DFT results

r2SCAN+rVV10 shifted to the HSE06 gap run on FeB12H12 (space group P-1) finished: photon energy at which the direct absorption coefficient reaches 1 μm⁻¹ = 4.69 eV, calculated offset of the absorption onset above the band gap = 1.29 eV, photon energy at which the direct absorption coefficient reaches 10 μm⁻¹ = 4.73 eV, direct optical absorption coefficient α at λ = 589 nm = 0.00 per μm, photovoltaic efficiency limit of a 0.5 μm film from direct optical transitions = 0.1 %
r2SCAN+U shifted to the HSE06 gap run on MnSb4O6Cl2 (space group P212121) finished: photon energy at which the direct absorption coefficient reaches 1 μm⁻¹ = 3.86 eV, calculated offset of the absorption onset above the band gap = 0.20 eV, photon energy at which the direct absorption coefficient reaches 10 μm⁻¹ = 4.26 eV, direct optical absorption coefficient α at λ = 589 nm = 0.00 per μm, photovoltaic efficiency limit of a 0.5 μm film from direct optical transitions = 0.3 %
r2SCAN+U shifted to the HSE06 gap run on V3Zn2O8 (space group R-3m) finished: photon energy at which the direct absorption coefficient reaches 1 μm⁻¹ = 2.75 eV, calculated offset of the absorption onset above the band gap = 0.10 eV, photon energy at which the direct absorption coefficient reaches 10 μm⁻¹ = 2.76 eV, direct optical absorption coefficient α at λ = 589 nm = 0.00 per μm, photovoltaic efficiency limit of a 0.5 μm film from direct optical transitions = 7.5 %
r2SCAN+rVV10 shifted to the HSE06 gap run on CdNaRbCl4 (space group P21/m) finished: photon energy at which the direct absorption coefficient reaches 1 μm⁻¹ = 5.24 eV, calculated offset of the absorption onset above the band gap = 0.07 eV, photon energy at which the direct absorption coefficient reaches 10 μm⁻¹ = 5.86 eV, direct optical absorption coefficient α at λ = 589 nm = 0.00 per μm, photovoltaic efficiency limit of a 0.5 μm film from direct optical transitions = 0.0 %